First-principles data

Formula & Space group & Case & Method & Remark & Result \\
\hline
BeCr2O4 & Pnma & (101) surface & r²SCAN & - & surface energy 2.1 J/m² \\
triclinic Al1 Mn10 N20 Si9 & P1, #1 & - & r²SCAN & - & calculated band gap 0.0 eV \\
orthorhombic Ba2 Bi1 O6 P1 & Cmc2$_{1}$, #36 & element: O, temperature: 1200, vacancies: 2 & PET-MAD corrected by r2SCAN, by classical dynamics & an upper limit & log10 of O's tracer diffusion coefficient (or its upper limit) at 1200 K with 2% of its sites empty, in dynamics under a potential corrected by DFT -6.22 cm²/s; log ionic conductivity of O (or its upper limit) at 1200 K with 2% of its sites empty -0.44 log₁₀ of S/cm \\
rhombohedral tantalum zinc carbide (Ta$_{13}$ZnC$_{14}$) & R$\bar{3}$, #148 & - & r²SCAN & - & volume 11 Å³ per atom \\